Computed values

According to TASK, Hf2ScN [P63/mmc] (+2.4% uniaxial strain along [11-20]) has a density of states within about 0.2 eV of the Fermi level of 0.627 states/eV per atom.
At the r²SCAN level, AlAgZn [P-6m2, no. 187] (at the lattice parameters of MgAgZn) shows a density of states within about 0.2 eV of the Fermi level of 0.289 states/eV per atom and a mean Fermi velocity of 10.16 10⁵ m/s.
At the LDA level, IrNiCuAl3 [P4mm, no. 99] shows a density of states within about 0.2 eV of the Fermi level of 0.217 states/eV per atom.
At the GGA-PBEsol level, Ta4CP [C2/m, no. 12] shows a density of states within about 0.2 eV of the Fermi level of 0.407 states/eV per atom, a shear modulus (Hill average) of 109.4 GPa, a Young's modulus (Hill average) of 281.9 GPa, a Poisson's ratio (Hill average) of 0.288, a longitudinal speed of sound in a polycrystal of 5.142 km/s and a transverse speed of sound in a polycrystal of 2.806 km/s.
At the HSE12s level, ZrAuAg2 [I-4m2, no. 119] shows a density of states within about 0.2 eV of the Fermi level of 0.537 states/eV per atom and a mean Fermi velocity of 4.877 10⁵ m/s.
According to GGA-PBEsol, Sc4InSiC2 [P-6m2, no. 187] (at the lattice parameters of Sc4InGeC2) has a density of states within about 0.2 eV of the Fermi level of 0.502 states/eV per atom.
According to PBEsol+SOC, V6AlSb [Pm-3, no. 200] has a density of states within about 0.2 eV of the Fermi level of 1.620 states/eV per atom.
At the SCAN level, CaRu2As2 [I4/mmm, no. 139] shows a density of states within about 0.2 eV of the Fermi level of 0.282 states/eV per atom.
At the LAK level, ordered TiSi0.5Ge0.5 [Amm2, no. 38] shows a density of states within about 0.2 eV of the Fermi level of 0.361 states/eV per atom and a mean Fermi velocity of 2.945 10⁵ m/s.
At the SCAN level, W2IrRh [Cmmm] shows a density of states within about 0.2 eV of the Fermi level of 0.428 states/eV per atom and a mean Fermi velocity of 7.220 10⁵ m/s.
According to rVV10, LaSc2AlN4 [R3m, no. 160] has a density of states within about 0.2 eV of the Fermi level of 0.036 states/eV per atom.
According to HSE, TaCoGe [P4/nmm, no. 129] ([001] axis strained uniaxially by +1.5%) has a density of states within about 0.2 eV of the Fermi level of 0.285 states/eV per atom, an energy relative to the unstrained cell of 3.110 meV/atom and a uniaxial stress, positive in tension of 4.559 GPa.
According to GGA-PBEsol, HfSb2 [P4/nmm] (+4.5% shear strain between [110] and [001]) has a density of states within about 0.2 eV of the Fermi level of 0.347 states/eV per atom, an energy relative to the unstrained cell of 4.121 meV/atom and a shear stress of 1.316 GPa.
At the GGA-PBEsol level, ordered Zr0.5Ti0.25Hf0.25N [I4/mmm, no. 139] shows a density of states within about 0.2 eV of the Fermi level of 0.357 states/eV per atom, a shear modulus (Hill average) of 167.6 GPa, a Young's modulus (Hill average) of 417.7 GPa, an elastic constant C11 of 597.5 GPa, an elastic constant C12 of 115.3 GPa and an elastic constant C13 of 114.4 GPa.
At the r²SCAN level, Ti3Rh [Fm-3m, no. 225] (remark: not the ground state; doubtful: the cells may be in different spin or electronic states, so their differences needn't come from the stated change) shows a density of states within about 0.2 eV of the Fermi level of 0.639 states/eV per atom and a mean Fermi velocity of 2.294 10⁵ m/s.
According to r2SCAN+SOC, CaScCu2Sn2 [P-3m1, no. 164] has a density of states within about 0.2 eV of the Fermi level of 0.407 states/eV per atom.